- AlCo2Cu, (001) film, film thickness ~8 Å, plane indexed on the ordered lattice, Ti replacing the outermost Al atoms: DFT (PBEsol) E_vac − E_F 4.6 eV
- As4NbV (010) [Cm, no. 8], 6.7 Å thick: DFT (PBE) E_vac − E_F 4.5 eV
- LiC6 [P6/mmm], (10-10) surface, 14.9 Å film: DFT (PBE) E_vac − E_F 5.5 eV
- Ba2O6PbSn, (100) film, t ≈ 9 Å, outermost O atoms replaced with Se: DFT (PBEsol) (remark: doubtful) E_vac − E_F 6.2 eV
- CGeSi4 (010) [Imm2, no. 44], 5.4 Å thick: DFT-LDA E_vac − E_F 5.0 eV
- marcasite-type FeSe2 [Pnnm], (100) surface, 7.1 Å film: WC (remark: doubtful) E_vac − E_F 4.9 eV
- CNb2 (10-10) [P-3m1, no. 164], 5.4 Å thick: DFT (PBEsol) E_vac − E_F 3.5 eV
- Al4TaTi (010) [Amm2, no. 38], 7.9 Å thick: r2SCAN meta-GGA E_vac − E_F 4.4 eV
- WMoN2 [Imm2], (100) surface, 4.3 Å film: DFT (PBE) E_vac − E_F 4.3 eV
- HfSeTe [P3m1], sheet, 1 layer: vdW-DF2 E_vac − E_F 4.9 eV
- AsCuSiZr (100) [P4/nmm, no. 129], 9.1 Å thick: DFT (PBE) E_vac − E_F 4.6 eV
- BaMg2Pb2 [P4/nmm], (100) surface, 7.4 Å film: DFT (PBEsol) E_vac − E_F 3.6 eV